Simulation summary

HSE06 gives Ba1 In2 Y1(110) surface (space group P4/mmm, #123) (thickness t = 8.3 Å) a density of states within about 0.2 eV of the Fermi energy of 0.486 states/eV per atom.
PBEsol predicts that K1 Li2 Sb1 (space group Pmmn, #59) has a bulk modulus of 18 GPa.
r²SCAN gives Ba-site Na (site 2 of 2) in Ba3 Hf1 O9 Sn2 (space group P-3m1, #164) (1 out of 9) an a of 5.851 angstrom, a lattice constant c of 7.175 angstrom, a mean dopant–neighbour distance over the 12 closest atoms of 2.962 angstrom and a change in average atomic volume of -0.482 %.
LDA gives a neutral Cu interstitial in RbK5As2 (space group P3m1) (24-atom cell, from the pure elements) (remark: doubtful: it includes the strain energy of another functional's geometry) a defect formation enthalpy ΔH_f of 1.28 eV.
PBEsol predicts that Ag2 Ni1 Pd3 V6 (space group C2/m, #12) has a bulk modulus of 198 GPa.
optB88-vdW gives Te-site Bi (next to 3 Ti) in Pt1 Te4 Ti1 (space group P-3m1, #164) (1 out of 16) (remark: doubtful) a density of states within about 0.4 eV of the Fermi energy of 0.449 states/eV per atom.
r²SCAN predicts that a sheet of ScInS3 has an a of 3.853 angstrom, a unit-cell edge length b of 6.496 angstrom and a thickness between the outermost atoms of 7.362 angstrom.
r²SCAN gives Hf4TiCN4 (space group I4/m) an a of 7.136 angstrom and a lattice constant c of 4.483 angstrom.